Computed values

| Formula | Symmetry | Case | Functional | Remark | Excess energy with respect to bulk at 0 K [eV per atom] | (E − E_bulk)/A at 0 K (A the nominal surface area) [J m-2] |
|---|---|---|---|---|---|---|
| tantalum disilicide | P6_222, no. 180 | free-standing [2-1-10] nanowire (d = 1.07 nm), 30 atoms per repeat, as Ta10Si20 | r2SCAN | not checked against measurements; partly reconstructed from the ideal cut; magnetic here, unlike the bulk, perhaps spuriously | 0.815 | 2.43 |